DFT results

formula & space group & theory & remark & magnetic moment [Bohr magnetons per atom] \\
\hline
IrRuO3 & Pm-3m, No. 221 & GGA-PBEsol & doubtful: two programs disagree under PBEsol & 0.3 \\
CoNi8CuSn2 & P3m1, No. 156 & GGA-PBEsol & - & 0.3 \\
OsPd8 & I4/mmm & r2SCAN+D3(BJ)-ATM & - & 0.4 \\
CaCoF6 & R-3m, No. 166 & PBEsol+SOC & - & 0.1 \\